Simulation summary

(0001) face of bare cobalt, ordered monolayer of the carboxylic acid C13H23F3O2 (R-COOH → RCOO* + ½ H2, R = 12,12,12-trifluorododecyl), packing density 4.76 molecules/nm², 1 per supercell
functional: rev-vdW-DF2
number of tail bonds in the gauche conformation: 0 per cell
average number of bonds between adsorbate and surface, Nb: 2 per molecule
bond length ⟨r(O_mol–Co_surf)⟩: 1.98 Å